According to r2SCAN, the (010) facet of Ba₃Zn₄Ge₂ (space group C2/m) (4.4 Å thick layer) has a nearest-neighbor distance averaged over all atoms of 2.725 angstrom, a z_max − z_min of the slab's atomic positions of 2.656 angstrom and a minimum distance between any two atoms of 2.370 angstrom.
According to rVV10, a two-dimensional structure of NiSe (nickel monoselenide) (space group P3̄m1) (4 layers thick) has a cleavage energy of 0.5 J/m².
At the HSE06 level, a Bi-for-Sn substitution (BiSn) (8-fold site) in Hf₅Sn₄ (space group P6₃/mcm) (1 of 16 replaced) shows a DOS within ~0.4 eV of E_F of 0.381 states/eV per atom.
At the r2SCAN level, a Zr-for-Sc substitution (ZrSc) in LaSc₂Ga₂ (space group I4/mmm) (1 of 10 replaced) shows a substitutional energy of 0.4 eV.
According to PBEsol, a Rh-for-Ti substitution (RhTi) in α2-trititanium aluminide (1 of 18 replaced) has a lattice parameter a of 5.660 angstrom, a c of 4.585 angstrom, a ⟨d⟩ from the doped site to its 12 NNs of 2.804 angstrom and a lattice volume change on a per-atom basis of -1.188 %.
At the PBEsol level, Au₅Cu₂Ni₂ (space group Imm2) shows a ΔE_f of 0.0 eV per atom.
At the HSE06 level, the (001) facet of ScTiNi (space group Pnma) (11.0 Å thick layer) shows a theoretical band gap of 0.0 eV.
At the r2SCAN level, RhAg₆Au₂ (space group Immm) shows a mass per unit volume of 12.47 g/cm^3, a nearest-neighbor distance averaged over all atoms of 2.810 angstrom, a lattice parameter a of 4.152 angstrom, a b-axis lattice constant of 8.521 angstrom, a c of 8.614 angstrom and an average bond length from Au to its 12 closest atoms of 2.893 angstrom.